Simulation summary

With HSE06, we obtain for Al3Ag4 (space group #8) (remark: doubtful: it includes the strain energy of another functional's geometry) an energy of formation of -0.04 eV/atom.
With PBEsol, we obtain for Co at the Pd position (Co_Pd) in AlPdPt6 (space group #123) (1/4 substitution) a density of states within about 0.4 eV of the Fermi level of 0.957 states/eV per atom, a spin polarisation near the Fermi level of -8.55 %, a net spin moment of the cell of 2.845 μB and a largest spin moment on one atom of 2.050 μB.
Calculations on Ta substituting for Zr (next to 4 Hf, 4 Zn and 4 Zr) in HfZr4Zn3 (space group P4/mmm) (1 in 16) with HSE06 (remark: doubtful: it includes the strain energy of another functional's geometry) yield a substitution energy of 0.77 eV.
Calculations on a (110)-cut slab of In3Zr5 (~8 Å slab cut parallel to {101} of the tetragonal parent structure, with Ga occupying the outermost In sites) with HSE06 yield a work function of 4.01 eV.
With HSE12s, we obtain for the (11-20) facet of GaCuNiLa (space group #160) (8.4 Å thin film) (remark: doubtful: it includes the strain energy of another functional's geometry) a surface energy of 1.22 J/m2.
With HSE06, we obtain for neutral Ga on the Ag site (Ga_Ag) in GaZn2AgO4 (space group #121) (pure-element reservoirs, 32-atom supercell) (remark: doubtful: it includes the strain energy of another functional's geometry) a defect formation energy of -0.14 eV.
Calculations on Pt substituting for V in L10 VIr (space group P4/mmm) (1 in 16) with MACE-MPA-0 (machine-learned potential) yield a substitution energy of 0.23 eV.
With MACE-MPA-0 (machine-learned potential), we obtain for Sc5SiS5 (space group #12) a bulk modulus of 72 GPa.
With BEEF-vdW, we obtain for Mo at the Nb position (Mo_Nb) (site 1 of 2) in Nb3S4 (space group #164) (1/12 substitution) a substitution energy of 1.27 eV.
With PET-OMat-S (machine-learned potential), we obtain for the (110) facet of Ag3Y2Ba (space group #123) (5.2 Å thin film) a surface energy of 0.56 J/m2.
Calculations on a neutral Pt monovacancy (V_Pt) (site 1 of 4) in Pt9Hf2Sb (space group #123) (calculated in a cell of 24 atoms) with r2SCAN yield a density of states within about 0.4 eV of the Fermi level of 0.364 states/eV per atom.
With MS-B86bl, we obtain for AgScBaS2Se (space group #63) a theoretical band gap of 1.41 eV.
With rVV10, we obtain for a 2D sheet of GeI2 (space group #166) (3 layers thick) a cleavage energy of 0.30 J/m2.
With HSE06, we obtain for Ni substituting for Ag in Ca2Ag6Zn (space group P-3m1) (1 in 18) a density of states within about 0.4 eV of the Fermi level of 0.311 states/eV per atom.
With HSE06, we obtain for a neutral Ge vacancy in Ag3GeS4 (space group I-42m) (32-atom cell, from the pure elements) (remark: doubtful: it includes the strain energy of another functional's geometry) a defect formation energy of 5.89 eV.
Calculations on Ge at the vanadium position (Ge_V) in VScO4 (space group #15) (1/4 substitution) with PBEsol yield a substitution energy of 4.27 eV.
With PET-OMat-S (machine-learned potential), we obtain for ZnHg2S3 (space group #36) a volume of 24.5 Å³/atom.
With r2SCAN+D3(BJ), we obtain for PtTiSe3Te (space group #8) (remark: doubtful: the average over energy may be far from the value at the Fermi level itself, and can even change the other way) a density of states within about 0.4 eV of the Fermi level of 0.235 states/eV per atom.
With r2SCAN, we obtain for Cl substituting for O (next to 2 Bi and 2 In) in In2BiO5 (space group C2/c) (1 in 20) a substitution energy of 0.94 eV.
Calculations on W substituting for Cr in CrFeIr2 (space group Pmm2) (1 in 8) with LDA (remark: doubtful) yield a density of states within about 0.4 eV of the Fermi level of 1.027 states/eV per atom, a spin polarisation near the Fermi level of -3.74 %, a net spin moment of the cell of 7.797 μB and a largest spin moment on one atom of 2.052 μB.
Calculations on chalcopyrite CdGeP2 with r2SCAN yield a bulk modulus of 74 GPa.
With r2SCAN, we obtain for Pd4Ni3La2 (space group #69) a lattice constant a of 5.078 Å, a lattice constant b of 9.032 Å, a lattice constant c of 13.37 Å, a density of 9.526 g/cm³, a mean distance to the nearest neighbour of 2.683 Å and a mean distance from Pd to its 11 nearest neighbours of 2.881 Å.
Calculations on the (001) facet of YMg2 (space group #141) (6.9 Å thin film) with LDA yield a work function of 3.06 eV.
Calculations on the neutral H interstitial (H_i) in Ga2ZnAuSr (space group #119) (calculated in a cell of 25 atoms) with HSE06 yield a density of states within about 0.4 eV of the Fermi level of 0.341 states/eV per atom.